Computed values

| crystal | system | theory | remark | O 1s binding energy shift in the initial-state approximation, relative to the O mean in the pristine film [eV] | initial-state O 1s core-level binding energy shift relative to the same atom in the defect-free structure [eV] |
|---|---|---|---|---|---|
| amorphous In-Ga oxide (In:Ga = 1:2) | O atom (bonded to 1 In and 2 Ga; 2.59 Å from the defect) at an O vacancy with one H 3.6 Å away (charge -1; as H on metal; the missing O was bonded to 1 In and 2 Ga; the metals nearest to the vacant site are In at 1.5 Å, Ga at 1.7 Å, In at 2.5 Å, Ga at 3.0 Å and Ga at 3.3 Å) | DFT (r2SCAN) | not checked against measurements; a learned potential made the glass; metals trap two of the electrons, and in HSE06 such forms are almost never as stable as charge +1; without the cell's charged background, about 0.2 eV higher per unit of positive charge; with the core hole its sign may differ | -0.53 | -0.04 |
| a-In–Ga–Zn–O with cation ratio In:Ga:Zn = 1:1:2 | O atom (neighbours Ga at 1.85 Å (which has 4 O), Zn at 1.92 Å (5 O), In at 2.04 Å (5 O); 3.28 Å from the defect) at an O vacancy (charge 0; the missing O was bonded to 1 In, 1 Ga and 2 Zn; nearest metals Ga at 1.6 Å, In at 1.6 Å, Zn at 2.7 Å, Zn at 2.9 Å and Ga at 3.1 Å) | DFT (r2SCAN) | not checked against measurements; a learned potential made the glass; with the core hole its sign may differ | -0.28 | -0.46 |